Computed values

With rSCAN, we obtain for zinc blende BeSe (F-43m, cubic) (-2.25% biaxial strain in the (001) plane) an electron band mass of 0.35 m_0.
With DFT-r2SCAN, we obtain for AlB2N2P (P3m1) an electron band mass of 0.40 m_0.
With DFT-PBEsol, we obtain for Ca3PbTe4 (Pm-3m, cubic) an electron band mass of 0.13 m_0.
Calculations on zinc blende BN with non-SCC DFTB (tight binding) yield an electron band mass of 0.53 m_0.